Simulation summary

According to r2SCAN with the coupling to phonons, TaNbC [P3m1] has a linear specific heat coefficient at the r2SCAN level of 1.93 mJ/(mol K²).